{"compound": "In₂Al₂N₃As", "space_group": "Pm", "system": "-3% biaxial strain parallel to (001), zero out-of-plane strain", "method": "DFT-PBEsol", "remark": "without LO-TO splitting", "highest optical phonon frequency at Γ [cm⁻¹]": 691}